r2SCAN+rVV10 predicts that hexagonal Ti$_{2}$InN (0001) deposited on sulvanite-type Cu$_{3}$TaTe$_{4}$ (110) (remark: this method failed a lab check: work of separation) has a work of separation of 2.35 J/m².

r2SCAN+rVV10 with HSE06 band edges predicts that Pbam Ru5Si3(100) on Fm-3m Na2Se(111) (remark: this method failed a lab check: a barrier's change between two metals on one substrate) has an electron barrier of 0.798 eV and a hole barrier of 2.15 eV.

r2SCAN+rVV10 with HSE06 band edges gives MgAl2S4 on MoSTe an electron barrier from the lower sheet into the upper of 0.315 eV.

r2SCAN+rVV10 predicts that In(101) on LaPO4(010) (monazite structure) (remark: this method failed a lab check: a work of adhesion's change between two substrates) has a work of separation of 0.390 J/m², a work of adhesion (at most twice the metal's surface energy) of 0.389 J/m² and a contact angle of 104 degrees.

r2SCAN+rVV10 with HSE06 band edges gives an orthorhombic ScAlN$_{2}$ (110) [wurtzite (10-10)]/orthorhombic Sr$_{2}$Ta$_{2}$O$_{7}$ (010) stack a valence offset (film less substrate) of 3.47 eV and a conduction offset (film less substrate) of 3.32 eV.

HSE06+SOC gives the GaAs–InGaP (In fraction 0.875) heterointerface, coherently strained to (001)-oriented GaAs an electron barrier from the first layer into the second of -0.133 eV, a hole barrier from the first layer into the second of 0.322 eV, a calculated first layer's gap of 1.30 eV and a calculated second layer's gap of 1.49 eV.

r2SCAN+rVV10 with HSE06 band edges predicts that I4/mmm Ba2ZrO4(001) on F-43m NbRuSb(110) has a valence offset (film less substrate) of -3.87 eV and a conduction offset (film less substrate) of -0.255 eV.

r2SCAN+rVV10 gives cubic HfRu (110) deposited on ε-GaSe (0001) a shortest distance across of 2.45 Å and an interface dipole of 0.248 eV.

r2SCAN+rVV10 gives rhombohedral ZnGeO$_{3}$ (0001) deposited on rhombohedral Al$_{4}$C$_{3}$ (0001) a work of separation of 0.969 J/m², a shortest distance across of 2.06 Å and an interface dipole of 0.451 eV.

r2SCAN+rVV10 gives perovskite Ti$_{3}$AlC (100) deposited on fcc Au (111), fit 4 a work of separation of 3.12 J/m², a shortest distance across of 2.51 Å and a contact potential of -1.52 eV.

r2SCAN+rVV10 predicts that vacancy-ordered double perovskite Cs$_{2}$ZrCl$_{6}$ (111) deposited on rhombohedral KTbS$_{2}$ (0001) has a work of separation of 0.425 J/m², a shortest distance across of 2.96 Å and an interface dipole of 1.54 eV.

r2SCAN+rVV10 with HSE06 band edges gives a chalcopyrite MgGeP$_{2}$ (100)/hexagonal K$_{3}$Sb (0001) stack a valence offset (film less substrate) of -0.466 eV and a conduction offset (film less substrate) of 0.750 eV.

r2SCAN+rVV10 with HSE06 band edges predicts that a rhombohedral RbSmO$_{2}$ (0001)/orthorhombic BaB$_{2}$Se$_{6}$ (001) stack (remark: 4f levels left out) has a valence offset (film less substrate) of 1.60 eV and a conduction offset (film less substrate) of 3.90 eV.

r2SCAN+rVV10 predicts that cubic VN (100) deposited on tetragonal Ba$_{2}$ZrO$_{4}$ (001) (remark: this method failed a lab check: work of separation) has a work of separation of 0.975 J/m².

r2SCAN+rVV10 with HSE06 band edges predicts that I4/mmm Ba2ZrS4(001) on P3221 SiO2(01-11) has a valence offset (film less substrate) of 1.85 eV and a conduction offset (film less substrate) of -4.65 eV.

r2SCAN+rVV10 gives a vertical ZrNI/InSe heterostructure of monolayers a binding energy of 13.0 meV/Å², a spacing of 3.63 Å and an interface dipole of -0.0950 eV.

r2SCAN+rVV10 gives rhombohedral AlF$_{3}$ (01-12) deposited on loellingite FeAs$_{2}$ (010) a work of separation of 0.842 J/m², a shortest distance across of 2.10 Å and an interface dipole of 1.65 eV.

HSE06 predicts that In$_{2}$P$_{2}$Sr (P6$_{3}$/mmc, #194) has a complexity factor of the electrons in HSE06 of 0.9, an electron mass in HSE06, in the lightest direction of 0.10 mₑ, an electron mass in HSE06, in the heaviest direction of 0.13 mₑ, a least vertical distance from the electrons' band to the next, near its edge, in HSE06 of 0.73 eV, an assured complexity factor of the electrons in HSE06 of 0.9 and an assured density-of-states mass of the electrons in HSE06 of 0.11 mₑ.

r2SCAN+rVV10 gives tetragonal Ti$_{5}$Si$_{4}$ (100) deposited on rhombohedral NaTmS$_{2}$ (0001) a shortest distance across of 2.62 Å and an interface dipole of 2.79 eV.

r2SCAN+rVV10 with HSE06 band edges gives B2 HoRh (111) on rhombohedral Ge$_{4}$As$_{2}$Te$_{7}$ (0001) (remark: this method failed a lab check: a barrier's change between two metals on one substrate; 4f levels left out) a hole barrier of -0.234 eV.

r²SCAN gives Ba2CuO3 (Immm) a density of 6.27 g/cm³, an energy above competing phases of -25 meV/atom and a cohesive energy of 4.92 eV/atom.

r2SCAN+rVV10 gives delafossite CuCrO$_{2}$ (11-20) deposited on 4H SiC (10-10) a work of separation of 2.26 J/m², a shortest distance across of 1.66 Å and an interface dipole of -0.930 eV.

r2SCAN+rVV10 predicts that P-6m2 MoC(10-11) on P6/mmm Li3N(10-10), fit 2 has a shortest distance across of 2.00 Å and an interface dipole of 2.71 eV.

r2SCAN+rVV10 gives D03 Fe$_{3}$Si (111) deposited on rhombohedral Al$_{2}$O$_{3}$ (0001) a shortest distance across of 2.11 Å and an interface dipole of 1.11 eV.